First-principles data

compound; system; method; remark; result
α-Ga2O3 (R-3c) with Si on 1.56% of the Ga sites (6.5×10²⁰ cm⁻³); periodic array of neutral dopants, at the undoped r2SCAN lattice, no spin-orbit coupling; TASK on r2SCAN geometries; the same calculation in HSE06 missed its lab check; "calculated change in the band gap (undoped host with as many electrons in jellium) -0.018 eV; optical effective mass (undoped host with as many electrons in jellium) 0.387 m_e; unscreened plasma energy (undoped host with as many electrons in jellium) 1.52 eV"
AlP (F-43m) with Mg replacing 1.56% of the Al atoms (3.8×10²⁰ cm⁻³); neutral dopants in a periodic supercell, undoped r2SCAN lattice parameters, without SOC; TASK on r2SCAN geometries; the same calculation in HSE06 missed its lab check; "calculated change in the band gap (undoped host with as many holes in jellium) 0.015 eV; optical effective mass (undoped host with as many holes in jellium) 0.620 m_e; unscreened plasma energy (undoped host with as many holes in jellium) 0.920 eV"
InSb (F-43m) with Sn replacing 1.56% of the In atoms (2.3×10²⁰ cm⁻³); neutral dopant repeated periodically, cell clamped at the dopant-free r2SCAN+rVV10 lattice, SO coupling ignored; r2SCAN; the same calculation in HSE06 missed its lab check; calculated change in the band gap (undoped host with as many electrons in jellium) -0.001 eV
ZnO (P63mc) with Mo on 1.39% of the Zn sites (5.9×10²⁰ cm⁻³); periodic array of neutral dopants, at the undoped r2SCAN lattice, site symmetry 3m, no spin-orbit coupling; TASK on r2SCAN geometries; the same calculation in HSE06 missed its lab check; "calculated change in the band gap (undoped host with as many electrons in jellium) -0.061 eV; rise of the absorption edge (undoped host with as many electrons in jellium) 1.230 eV; optical effective mass (undoped host with as many electrons in jellium) 0.458 m_e; unscreened plasma energy (undoped host with as many electrons in jellium) 1.88 eV"
2H-MoS2 (P63/mmc) with N on 1.56% of the S sites (5.8×10²⁰ cm⁻³); bulk layered crystal, periodic array of neutral dopants, at the undoped r2SCAN+rVV10 lattice, no spin-orbit coupling; LAK on r2SCAN+rVV10 geometries; the same calculation in HSE06 missed its lab check; "calculated change in the band gap (undoped host with as many holes in jellium) 0.003 eV; optical effective mass (undoped host with as many holes in jellium) 0.838 m_e; unscreened plasma energy (undoped host with as many holes in jellium) 0.974 eV"
InP (F-43m) with Mn replacing 3.12% of the In atoms (6.1×10²⁰ cm⁻³); periodic array of neutral dopants, undoped r2SCAN+rVV10 lattice, site symmetry -43m, no SOC; LAK on r2SCAN geometries; the same calculation in HSE06 missed its lab check; "calculated change in the band gap (undoped host with as many holes in jellium) 0.009 eV; rise of the absorption edge (undoped host with as many holes in jellium) 0.324 eV; optical effective mass (undoped host with as many holes in jellium) 0.554 m_e; unscreened plasma energy (undoped host with as many holes in jellium) 1.24 eV"
BAs (F-43m) with Ge on 6.25% of the As sites (2.3×10²¹ cm⁻³); periodic array of neutral dopants, at the undoped r2SCAN lattice, no spin-orbit coupling; r2SCAN; the same calculation in HSE06 missed its lab check; "calculated change in the band gap (undoped host with as many holes in jellium) 0.038 eV; optical effective mass (undoped host with as many holes in jellium) 0.381 m_e; unscreened plasma energy (undoped host with as many holes in jellium) 2.87 eV"
BP (F-43m) with Se replacing 1.56% of the P atoms (6.7×10²⁰ cm⁻³); neutral dopants in a periodic supercell, undoped r2SCAN lattice parameters, without SOC; TASK on r2SCAN geometries; the same calculation in HSE06 missed its lab check; "calculated change in the band gap (undoped host with as many electrons in jellium) -0.010 eV; optical effective mass (undoped host with as many electrons in jellium) 0.352 m_e; unscreened plasma energy (undoped host with as many electrons in jellium) 1.62 eV"
InSb (F-43m) with Mg replacing 6.25% of the In atoms (9.0×10²⁰ cm⁻³); neutral dopant repeated periodically, cell clamped at the dopant-free r2SCAN+rVV10 lattice, SO coupling ignored; HSE06 on r2SCAN geometries; this method missed its lab check; "calculated change in the band gap (undoped host with as many holes in jellium) -0.018 eV; rise of the absorption edge (undoped host with as many holes in jellium) 0.593 eV; optical effective mass (undoped host with as many holes in jellium) 0.394 m_e; unscreened plasma energy (undoped host with as many holes in jellium) 1.78 eV"
wurtzite CdS (P63mc) with an Cl-for-S substitution level of 1.39%, 2.8×10²⁰ per cm³; neutral dopant repeated periodically, cell clamped at the dopant-free r2SCAN+rVV10 lattice, SO coupling ignored; TASK on r2SCAN geometries; the same calculation in HSE06 missed its lab check; "calculated change in the band gap (undoped host with as many electrons in jellium) -0.025 eV; rise of the absorption edge (undoped host with as many electrons in jellium) 0.642 eV; optical effective mass (undoped host with as many electrons in jellium) 0.330 m_e; unscreened plasma energy (undoped host with as many electrons in jellium) 1.08 eV"
InGaZnO4 (R3m) doped with boron to 7.7×10²⁰ atoms/cm³ (6.25% of the zinc sites); crystal with separate Ga and Zn layers, neutral dopants in a periodic supercell, undoped r2SCAN lattice parameters, C_s site symmetry, without SOC; r2SCAN; "the same calculation in HSE06 missed its lab check; another form is close in energy, and other methods may prefer it"; "calculated change in the band gap (undoped host with as many electrons in jellium) -0.001 eV; rise of the absorption edge (undoped host with as many electrons in jellium) 1.007 eV; optical effective mass (undoped host with as many electrons in jellium) 0.390 m_e; unscreened plasma energy (undoped host with as many electrons in jellium) 1.65 eV"
Sb_Zn-doped Zn2SnO4 (P4122) at 6.25% site fraction, 1.5×10²¹ Sb/cm³; neutral impurity under periodic boundary conditions, site surrounded by 4 O, site-symmetry group 2, cell held at the undoped r2SCAN lattice, without spin-orbit coupling; HSE06 on r2SCAN geometries; this method missed its lab check; "calculated change in the band gap (undoped host with as many electrons in jellium) -0.165 eV; rise of the absorption edge (undoped host with as many electrons in jellium) 1.274 eV; optical effective mass (undoped host with as many electrons in jellium) 0.440 m_e; unscreened plasma energy (undoped host with as many electrons in jellium) 2.20 eV"
InAs (F-43m) with Ca replacing 3.12% of the In atoms (5.6×10²⁰ cm⁻³); neutral dopant repeated periodically, cell clamped at the dopant-free r2SCAN+rVV10 lattice, SO coupling ignored; LAK on r2SCAN geometries; the same calculation in HSE06 missed its lab check; "calculated change in the band gap (undoped host with as many holes in jellium) 0.005 eV; rise of the absorption edge (undoped host with as many holes in jellium) 0.357 eV; optical effective mass (undoped host with as many holes in jellium) 0.492 m_e; unscreened plasma energy (undoped host with as many holes in jellium) 1.25 eV"
HfS2(P-3m1):N_S 5.56%, 1.7×10²¹ cm⁻³; layered bulk, neutral dopants in a periodic supercell, undoped r2SCAN+rVV10 lattice parameters, without SOC; LAK on r2SCAN+rVV10 geometries; the same calculation in HSE06 missed its lab check; "calculated change in the band gap (undoped host with as many holes in jellium) 0.052 eV; optical effective mass (undoped host with as many holes in jellium) 0.944 m_e; unscreened plasma energy (undoped host with as many holes in jellium) 1.56 eV"
heavily zinc-doped SiGe (F-43m, 1.5×10²¹ dopant atoms/cm³ on 6.25% of the germanium sites); long-range-ordered alloy, regularly spaced neutral dopants, constrained to the pristine r2SCAN cell, no SO coupling; HSE06 on r2SCAN geometries; this method missed its lab check; "calculated change in the band gap (undoped host with as many holes in jellium) 0.004 eV; optical effective mass (undoped host with as many holes in jellium) 0.387 m_e; unscreened plasma energy (undoped host with as many holes in jellium) 3.23 eV"